Simulation summary

GGA-PBEsol predicts that As substituting for O (4-fold site) in YVO3 (space group Pnma) (1 in 24) has a substitution energy E_sub of 7.4 eV.
r2SCAN+rVV10 gives the (0 1 0) face of CoNbGe (space group No. 62) (5.6-Å-thick slab) a vacuum work function of 4.6 eV.
HSE predicts that the (1 1 0) face of Mo8Ta3 (space group No. 12) (8.3-Å-thick slab) (remark: doubtful: it includes the strain energy of another functional's geometry) has a surface energy σ of 3.5 J m-2.
HISS predicts that the (1 0 0) face of Ga3PtLa (space group No. 107) (10.8-Å-thick slab) (remark: doubtful: it includes the strain energy of another functional's geometry) has a surface energy σ of 1.3 J m-2.